{"compound": "SiO2 (amorphous, low density)", "system": "one N2 molecule, at the minimum-energy site of one simulation cell, centre 3.28 Å from the closest atom of the guest-free glass, closest contact N···O = 3.17 Å", "method": "rev-vdW-DF2 on r2SCAN+rVV10 geometries", "remark": "not checked against measurements; the glass is a bond-switching model", "E_sol (vs. free gas, < 0 if bound) [eV]": -0.22}